DFT results

crystal, symmetry, system, theory, remark, ²⁹Si a_iso [MHz], ²⁹Si anisotropic HFCC A_aniso (A∥ = A_iso + 2A_aniso) [MHz]
4H-carborundum, P63mc, "complex of aluminum replacing silicon and aluminum replacing silicon, 4H polytype, charge 0, spin 1, on the quasi-cubic site of Si and the quasi-cubic site of Si, about Cs symmetry, nucleus: Si with 4 C at 1.86 to 1.90 Å, 3.75 Å from the atom with the most spin", HSE06, the ground state is unsure; probably depends on the cell's size; the isotropic part lacks core polarization, 9.89, -0.44
elemental silicon (Si), -, "rhodium at an interstitial site, charge +1, spin 1, about Td symmetry, nucleus: Si with 4 Si at 2.33 to 2.35 Å, 4.82 Å from the atom with the most spin, mean of 4 alike", HSE06, the isotropic part lacks core polarization, 3.48, 0.23
β-trisilicon tetranitride, P63/m, "osmium replacing silicon, charge -1, spin 1/2, about Cs symmetry, nucleus: Si with 4 N at 1.67 to 1.78 Å, 2.71 Å from the atom with the most spin", PBEsol on HSE06 geometries, the isotropic part lacks core polarization, -3.90, -1.50
alpha-quartz silicon(IV) oxide, -, "complex of hydrogen at an interstitial site and sulfur replacing oxygen, charge 0, spin 1/2, about C1 symmetry, nucleus: Si with 3 O at 1.60 to 1.61 Å and 1 S at 2.08 Å, 2.91 Å from the atom with the most spin", DD-PBE0 on HSE06 geometries, this charge is never the stable one; the isotropic part lacks core polarization, -7.34, -1.72